Simulation summary

alpha-quartz O2Si, Ge(Si)-V(O) pair, charge +2, atom: O with 3 Si at 1.77 to 1.82 Å, 1.8 Å from the defect by r²SCAN => net Bader charge on O in the ground state -1.67 e, change in O Bader charge relative to the perfect crystal -0.04 e